Computed values

Q: What does r²SCAN+rVV10 give for the (11-20) surface of SrMnTeO6 (P312) (7.6 Å film)?
A: The EA is 4.79 eV.

Q: What does PBEsol give for a (10-10) film of Li3LaAs2 (about 11 Å thick)?
A: The EA is 3.62 eV.

Q: What does r²SCAN+rVV10 give for a 2D form of Sb₂S₃ (P2₁/m) (3L)?
A: The EA is 4.00 eV.

Task: estimate the HSE06 result for the BeSrAsH(112̄0) surface (P3m1) (thickness t = 4.0 Å).
Answer: EA 2.20 eV